gaseous BCl3(py), name: trichloro(pyridine)boron
functional: binary-encounter-Bethe (BEB) theory on G0W0 levels//ωB97X-D3(BJ)
remark: not checked against measurements
total electron impact ionisation cross-section at 100 eV: 24.3 Å²
total electron impact ionisation cross-section at 200 eV: 19.0 Å²
total electron impact ionisation cross-section at 500 eV: 11.0 Å²
total electron impact ionisation cross-section at 1000 eV: 6.63 Å²

reaction AlH3(N(CH3)3)* → AlH2(N(CH3)3)* + H* on Al/Ir-terminated IrAl(110) precovered with 9.8 F per nm², in-plane cell area 1.02 nm²
functional: harmonic transition-state theory on r²SCAN+rVV10//rev-vdW-DF2
remark: the same calculation in rev-vdW-DF2 missed its lab check on clean surfaces' barriers; the surface itself rearranges; a bond is so stretched that an adsorbate may be little more than its pieces; the layer rearranges into a lower form than its reference; it may split as it lands; the layer has a lower arrangement that the search missed; counts from the reactant's rearranged layer; the top may be too high, as its layer is in a higher form than the reactant's; the search may have missed a lower arrangement of the layer; may include a further rebuilding of the surface; may be too fast, as any rise to the separated fragments isn't counted
log₁₀ of the forward rate constant kf (s⁻¹) at 200 °C: 6.9
log₁₀ of the forward rate constant kf (s⁻¹) at 300 °C: 8.0
log₁₀ of the forward rate constant kf (s⁻¹) at 400 °C: 8.8

ScAl (No. 221), titanium diffusion via vacancies, substitutional on the Sc site, paired with V_Sc
functional: optB86b-vdW on r²SCAN geometries
remark: not checked against measurements
solute–vacancy binding energy (positive = attractive): 0.12 eV

surface reaction SiH4_ad → SiH3_ad + H_ad on Si-terminated WSi2(112) (tetragonal phase) in the presence of 16.9 coadsorbed F per nm², in-plane cell area 1.24 nm²
functional: harmonic transition-state theory on RPBE//rev-vdW-DF2
remark: the surface itself rearranges; the layer has a lower arrangement that the search missed; the layer rearranges into a higher form than its reference, and a lower one may exist; may include a further rebuilding of the surface; the reactant is unbound in this method, so this means little
log₁₀ of the forward rate constant kf (s⁻¹) at 200 °C: -14.1
log₁₀ of the forward rate constant kf (s⁻¹) at 300 °C: -9.8
log₁₀ of the forward rate constant kf (s⁻¹) at 400 °C: -6.8

HCOOH(ads) → HCO(ads) + OH(ads) on Ru(0001) at an acac precoverage of 2.5 nm⁻², 1.59 nm² cell, acac: acetylacetonate
functional: harmonic transition-state theory on r²SCAN+rVV10//rev-vdW-DF2
remark: the same calculation in rev-vdW-DF2 missed its lab check on clean surfaces' barriers
log₁₀ of the forward rate constant kf (s⁻¹) at 200 °C: 11.8
log₁₀ of the forward rate constant kf (s⁻¹) at 300 °C: 12.1
log₁₀ of the forward rate constant kf (s⁻¹) at 400 °C: 12.3

the intermediate in the aqueous oxidation of the Si-Si bond of Si(SiH3)2F-SiH3 (a cluster model of silicon) by ClO⁻, 3 further explicit waters, etchant at 1 mol/L, multistep oxidation; at this point: adduct
functional: ωB97M-V/SMD//B3LYP-D4
WBI of the Si–Si bond to the leaving group: 0.93
partial charge on the central Si from IAO population analysis: 0.58 e
charge of the departing Si atom in the intrinsic atomic orbital basis: 0.36 e
Wiberg index of the Si–O bond just formed: 0.39

N dangling bond (backed by two Si) with added Cl near the interface of nitrided SiO2 on Si(001), 2.0 Å from interface 2 on the amorphous SiO2 side
functional: r2SCAN
remark: one site in one model; the site was built around H, so may be tight; a lower structure may be missing; not checked against measurements
energy required to remove Cl as a free atom with EF at the top of the Si valence band: 0.97 eV
Eb vs. free Cl atom (EF at Si midgap, positive if bound): 0.59 eV
chlorine binding energy referenced to the free atom for a Fermi level at the silicon conduction band edge (positive when bound): 0.21 eV

alpha-AlF3(11-20), ligand transfer F* + SiCl2(CH3)2 → Cl* + SiFCl(CH3)2, which hands Cl to a top Al atom (originally bonded to 5 F), surface area of 1.39 nm² per cell
functional: rev-vdW-DF2//r²SCAN+rVV10
remark: r2SCAN+rVV10 missed its lab check on barriers
intrinsic activation energy (relative to the adsorbed reactant): 0.53 eV
transition state energy with respect to the separated reactants: -0.41 eV
reverse reaction barrier with the products still adsorbed: 0.43 eV

reaction [Cr(C2H8N2)(H2O)4]³⁺ ⇌ [Cr(C2H8N2)(OH)(H2O)3]²⁺ + H⁺ in aqueous solution, ligand, in any protonation state: ethylenediamine
functional: ωB97M-V/SMD//B3LYP-D4 with no outer waters and a literature proton hydration energy
remark: this method missed its lab check; the method's mean absolute error on like measurements is 4.1 log units
pKa (25 °C): -4.0
ΔG° of reaction at 25 °C: -22.7 kJ/mol

vitreous HfAl2O5, reaction Al-O + H2 → Al-H + H-O of one molecule with one Al-O bond, before reaction, molecule adjacent to a single bond of length 1.66 Å selected for low TS energy, target Al bound to 4 O, departing O bound to 2 Al with a bond angle of 139°
functional: r²SCAN+rVV10
remark: a learned potential made the glass; other bonds change too
Al–O distance (attacked atom to leaving atom): 1.68 Å
distance between the attacked Al and the attacking H of the molecule: 2.50 Å
distance d(H–H) between the molecule's attacking atom and the atom being transferred: 0.75 Å
distance between the leaving-group oxygen and the transferring hydrogen: 2.25 Å

amorphous gallium-zinc oxide (5:1 Ga:Zn), Ga atom (bonded to 4 O; 3.26 Å from the defect) at an O vacancy (charge 0; the missing O was bonded to 3 Ga; nearest metals Ga at 1.4 Å, Ga at 1.6 Å, Ga at 2.6 Å, Ga at 3.3 Å and Ga at 3.3 Å)
functional: r2SCAN
remark: such values missed their lab check; a learned potential made the glass; includes a lasting rearrangement of the glass
C_Q(⁷¹Ga): 25.5 MHz
asymmetry parameter η of the electric field gradient tensor: 0.62

clean Si0.25Ge0.75(001)-(2×1) surface, band of the Si-Si stretch of SiH bonded to two Cl and Si (mixed with the symmetric Si-Cl stretch of Cl bonded to Si; motion of the slab's own bonds; one mode per cell) at the reacting site after the step SiH2Cl2(g) → SiHCl2* + H* (at the two atoms of one dimer (bare Si and bare Si)), in-plane cell area of 2.5 nm²
functional: r²SCAN+rVV10
remark: the product may have lower forms
average bond length for the stretching mode: 2.317 Å
longitudinal interatomic force constant (Cartesian IFC) of the bond: 10.0 eV/Å²
weight of the assigned motion in the band: 33 %